Q: What does revPBE give for manganese dioxide in P4_2nm?
A: The electron effective mass is 1.26 mₑ.

Task: estimate the GGA-PBEsol result for ordered Sc0.6In0.4N in C2/m (+1% [001] uniaxial strain) (remark: doubtful: the differences between the cells may be largely numerical noise or rounding).
Answer: electron effective mass 0.51 mₑ

Q: What does GLLB-SC give for ordered InAl0.5Ga0.5O3 in R3 (+2.25% [1-100]/[0001] shear strain)?
A: The electron effective mass is 0.29 mₑ.

Task: estimate the GGA-PBEsol result for HgZnS2 in P3m1 (remark: doubtful: the gap is so narrow that the bands may be inverted).
Answer: electron effective mass 0.05 mₑ

Task: estimate the GGA-PBEsol result for Be3Zn3S4Se2 in Cm (+1% axial strain along [001] at fixed cross-section).
Answer: electron effective mass 0.20 mₑ

Task: estimate the GGA-PBE result for ordered Hf0.75Zr0.25O2 in P-42m (under biaxial strain of +1% in the (001) plane, other dimensions fixed).
Answer: electron effective mass 0.91 mₑ

Task: estimate the GGA-PBEsol result for TiWO5 in I4mm (in the HfWO5 lattice) (remark: doubtful).
Answer: electron effective mass 0.39 mₑ

Q: What does GGA-PBEsol give for lanthanum niobate in P-4m2 (remark: doubtful)?
A: The electron effective mass is 0.65 mₑ.